| compound | space group | case | functional | electronic DOS in a window of about ±0.4 eV centered on the Fermi energy [states/eV per atom] |
|---|---|---|---|---|
| ZrTiN2 | R-3m | W substituting for Ti, 1 in 7 | PBE | 0.414 |